Simulation summary

r2SCAN-D4//ωB97X-D3(BJ) gives the gas-phase dissociative electron attachment e⁻ + Ru(Me-amd)(CO)2 → Ru(Me-amd)(CO)⁻ + CO (Me-amd: N,N'-dimethylacetamidinato) (remark: not checked against measurements) a thermodynamic threshold energy at 0 K of 1.50 eV.

r2SCAN-D4//ωB97X-D3(BJ) predicts that dissociative electron attachment to gas-phase NClBr giving NBr⁻ (a weakly bound complex of fragments) + Cl (remark: not checked against measurements) has a thermodynamic threshold energy at 0 K of 0.97 eV.

PBE0-D3(BJ)//ωB97X-D3(BJ) predicts that the gas-phase dissociative electron attachment e⁻ + InMe(Me-amd) → In(Me-amd) + CH3⁻ (Me-amd: N,N'-dimethylacetamidinato) (remark: not checked against measurements) has a thermodynamic threshold energy at 0 K of 0.99 eV.

ωB97M-V//ωB97X-D3(BJ) predicts that the gas-phase dissociative electron attachment e⁻ + NbMe2 → NbMe + CH3⁻ (remark: not checked against measurements) has a thermodynamic threshold energy at 0 K of 2.77 eV.

B2GP-PLYP-D3(BJ)//ωB97X-D3(BJ) predicts that the gas-phase dissociative electron attachment e⁻ + GeH2(OMe) → GeH2⁻ + OCH3 (remark: not checked against measurements) has a thermodynamic threshold energy at 0 K of 1.68 eV.

r2SCAN-D4//ωB97X-D3(BJ) gives the ionizing electron–Mo(CO)₅(PH₃) collision in the gas phase that yields the Mo(CO)₄(PH₃) cation, a neutral CO fragment and 2 free electrons (remark: not checked against measurements) a thermodynamic threshold energy at 0 K of 9.64 eV.

CCSD(T)//ωB97X-D3(BJ) predicts that I⁻ formation from gaseous YI$_{3}$ by electron-induced ion-pair dissociation, leaving YI$_{2}$⁺ (remark: not checked against measurements) has a thermodynamic threshold energy at 0 K of 7.43 eV.

r2SCAN-D4//ωB97X-D3(BJ) predicts that dissociative ionization of gas-phase SiFClBr by electron impact to give SiFBr⁺ + Cl + 2e⁻ (remark: not checked against measurements) has a thermodynamic threshold energy at 0 K of 12.68 eV.

B2GP-PLYP-D3(BJ)//ωB97X-D3(BJ) gives gas-phase OH⁺ formation via e⁻ + InO(OH) → InO + OH⁺ + 2e⁻ (remark: not checked against measurements) a thermodynamic threshold energy at 0 K of 16.02 eV.

PBE0-D3(BJ)//ωB97X-D3(BJ) gives neutral loss of OAc on electron ionization of gaseous Rh(OAc)$_{3}$ (products: Rh(OAc)$_{2}$⁺ + OAc + 2 e⁻) (remark: not checked against measurements; a ground state's spin is unsure) a thermodynamic threshold energy at 0 K of 11.38 eV.

CCSD(T)//ωB97X-D3(BJ) predicts that the gas-phase dissociative ionization e⁻ + EtCHO → CH3CH2CO + H⁺ + 2 e⁻ (parent molecule: propanal) has a thermodynamic threshold energy at 0 K of 17.38 eV.

B2GP-PLYP-D3(BJ)//ωB97X-D3(BJ) gives the gas-phase dissociative ionization e⁻ + InMe2(CF3) → InMe2⁺ + CF3 + 2 e⁻ (remark: not checked against measurements) a thermodynamic threshold energy at 0 K of 8.53 eV.

B2GP-PLYP-D3(BJ)//ωB97X-D3(BJ) gives Cl⁻ formation from gaseous SbHCl by electron-induced ion-pair dissociation, leaving SbH⁺ (remark: not checked against measurements) a thermodynamic threshold energy at 0 K of 8.17 eV.

ωB97M-V//ωB97X-D3(BJ) predicts that gas-phase CF$_{3}$⁺ formation via e⁻ + C$_{7}$F$_{8}$ → C$_{6}$F$_{5}$ + CF$_{3}$⁺ + 2e⁻ (parent molecule: octafluorotoluene) has a thermodynamic threshold energy at 0 K of 13.61 eV.

B2GP-PLYP-D3(BJ)//ωB97X-D3(BJ) gives the gas-phase dissociative electron attachment e⁻ + TiF2Cl2 → TiFCl2 + F⁻ (remark: not checked against measurements) a thermodynamic threshold energy at 0 K of 2.20 eV.

r2SCAN-D4//ωB97X-D3(BJ) gives the gas-phase dissociative ionization e⁻ + SbH(NHMe)2 → SbH(NHMe)⁺ + NHMe + 2 e⁻ (remark: not checked against measurements) a thermodynamic threshold energy at 0 K of 9.18 eV.

PBE0-D3(BJ)//ωB97X-D3(BJ) predicts that the gas-phase dissociative ionization e⁻ + SiMe2Et → SiMeEt⁺ + CH3 + 2 e⁻ (remark: not checked against measurements) has a thermodynamic threshold energy at 0 K of 10.27 eV.

r2SCAN-D4//ωB97X-D3(BJ) predicts that the gas-phase dissociative electron attachment e⁻ + AlCl(OSiH3) → Al(OSiH3) + Cl⁻ (remark: not checked against measurements) has a thermodynamic threshold energy at 0 K of -0.29 eV.

PBE0-D3(BJ)//ωB97X-D3(BJ) gives the GaF$_{2}$(CO) + F⁺ + 2e⁻ channel in the electron ionization of gas-phase GaF$_{3}$(CO) (remark: not checked against measurements) a thermodynamic threshold energy at 0 K of 22.68 eV.

B2GP-PLYP-D3(BJ)//ωB97X-D3(BJ) gives the electron-attachment-induced cleavage of vapor-phase PHCl$_{2}$ into neutral PCl$_{2}$ and the atomic hydrogen anion (remark: not checked against measurements) a thermodynamic threshold energy at 0 K of 2.44 eV.

r2SCAN-D4//ωB97X-D3(BJ) predicts that the GeCl$_{2}$⁻ + PH$_{3}$⁺ ion-pair channel of gas-phase GeCl$_{2}$(PH$_{3}$) under electron impact (remark: not checked against measurements) has a thermodynamic threshold energy at 0 K of 8.60 eV.

B2GP-PLYP-D3(BJ)//ωB97X-D3(BJ) predicts that the electron-attachment-induced cleavage of vapor-phase CH$_{2}$ClCH$_{2}$Cl into neutral CH$_{2}$ClCH$_{2}$ and the atomic chlorine anion (parent molecule: 1,2-dichloroethane) (remark: not checked against measurements) has a thermodynamic threshold energy at 0 K of -0.06 eV.

r2SCAN-D4//ωB97X-D3(BJ) gives the gas-phase dissociative electron attachment e⁻ + CF3CF2CH3 → CF3CF2CH2⁻ (much stretched) + H (parent molecule: 1,1,1,2,2-pentafluoropropane) (remark: not checked against measurements) a thermodynamic threshold energy at 0 K of 2.59 eV.

ωB97M-V//ωB97X-D3(BJ) predicts that the fragmentation of gaseous AuCl(PF$_{3}$) into AuCl and PF$_{3}$⁻ upon electron capture (remark: not checked against measurements) has a thermodynamic threshold energy at 0 K of 2.55 eV.

CCSD(T)//ωB97X-D3(BJ) predicts that the gas-phase dissociative ionization e⁻ + AlMe2 → AlMe + CH3⁺ + 2 e⁻ (remark: not checked against measurements) has a thermodynamic threshold energy at 0 K of 11.62 eV.

B2GP-PLYP-D3(BJ)//ωB97X-D3(BJ) gives the gas-phase dissociative electron attachment e⁻ + Cu(CNMe) → Cu + CNMe⁻ (as loosely held pieces) (CNMe: methyl isocyanide) (remark: not checked against measurements) a thermodynamic threshold energy at 0 K of 0.96 eV.

r2SCAN-D4//ωB97X-D3(BJ) predicts that the ionizing collision of an electron with a free IrCl₃Br molecule producing IrCl₂Br + Cl⁺ + 2e (remark: not checked against measurements; a ground state's spin is unsure) has a thermodynamic threshold energy at 0 K of 15.62 eV.

ωB97M-V//ωB97X-D3(BJ) predicts that the gas-phase dissociative electron attachment e⁻ + P(iPr)Cl2 → P(iPr)Cl⁻ + Cl (remark: not checked against measurements) has a thermodynamic threshold energy at 0 K of 2.27 eV.

ωB97M-V//ωB97X-D3(BJ) predicts that the gas-phase ion-pair formation e⁻ + Si(OMe)3(O2CH) → Si(OMe)2(O2CH)⁺ + OCH3⁻ + e⁻ (remark: not checked against measurements) has a thermodynamic threshold energy at 0 K of 9.44 eV.

r2SCAN-D4//ωB97X-D3(BJ) gives the reaction TaCl$_{5}$(py)(g) + e⁻ → TaCl$_{4}$(py)(g) + Cl⁻(g) (py: pyridine) (remark: not checked against measurements) a thermodynamic threshold energy at 0 K of 0.34 eV.

PBE0-D3(BJ)//ωB97X-D3(BJ) gives the gas-phase dissociative ionization e⁻ + YCl2(NEtMe) → YCl(NEtMe)⁺ (rearranged) + Cl + 2 e⁻ (remark: not checked against measurements) a thermodynamic threshold energy at 0 K of 10.86 eV.

B2GP-PLYP-D3(BJ)//ωB97X-D3(BJ) gives the formation of the CO⁺/Mo(CO)(PF₃)⁻ ion pair in electron collisions with free Mo(CO)₂(PF₃) molecules (remark: not checked against measurements) a thermodynamic threshold energy at 0 K of 15.31 eV.